1. Al(CH3)2Cl adsorbed on Al/Rh-terminated RhAl(110) precovered with 3.0 CH2CHCH2 per nm², 1.01 nm² cell: rev-vdW-DF2 net Bader charge on the adsorbate -0.03 e, work function change on adsorption 0.50 eV, highest harmonic wavenumber of the adsorbate 3007 cm-1
2. Hf(cyclo[CCHCHCHCH])Cp(NH)Cl adsorbed on Hf/N-terminated HfN(100): rev-vdW-DF2 net Bader charge on the adsorbate -1.44 e, work function change on adsorption (one adsorbate per 1.54 nm²) 0.25 eV, highest harmonic wavenumber of the adsorbate 3420 cm-1
3. Co(CO)3(NO) on CH3-covered, Si-terminated CoSi2(111) (CH3 coverage 5.4 nm⁻²), 1.12 nm² cell: rev-vdW-DF2 (remark: the surface itself rearranges) net Bader charge on the adsorbate -1.90 e, work function change on adsorption 0.87 eV, highest harmonic wavenumber of the adsorbate 2052 cm-1
4. MoO2Cl2 adsorbed on OH-terminated Si(111), with one OH on each top Si atom, coverage 0.87 per nm², intact: r2SCAN+rVV10 (remark: the gap nearly closes, so it's sensitive to the cell and method; an idealized termination; at best metastable, as a reacted form is lower in r2SCAN+rVV10; some Bader basins are ill defined) net Bader charge on the adsorbate -0.12 e
5. SiMe3(NMe2) adsorbed on fluorinated bixbyite Y2O3(111), with 9.3 F per nm², coverage 0.52 per nm², intact: r2SCAN+rVV10 (remark: one of several forms of this termination) net Bader charge on the adsorbate 0.06 e, vacuum level shift on adsorption -0.48 eV
6. CH3NC(CH2)N on the (101) face of Al/Cu-terminated θ-CuAl2: rev-vdW-DF2 net Bader charge on the adsorbate -2.38 e, work function change on adsorption (one adsorbate per 1.41 nm²) -0.34 eV, highest harmonic wavenumber of the adsorbate 3163 cm-1
7. Ir(C2H4)2(2,4-pentanedionate) adsorbed on Ir(111) with a precoverage of 7.4 Si per nm², 1.61 nm² cell, acac: acetylacetonate: rev-vdW-DF2 net Bader charge on the adsorbate -2.03 e, work function change on adsorption -0.83 eV, highest harmonic wavenumber of the adsorbate 3128 cm-1
8. CH2OH adsorbed on CH2CHCHCH2-precovered Ru(0001) with 2.0 CH2CHCHCH2 per nm², 1.02 nm² cell: rev-vdW-DF2 net Bader charge on the adsorbate -0.34 e, work function change on adsorption -0.21 eV, highest harmonic wavenumber of the adsorbate 3431 cm-1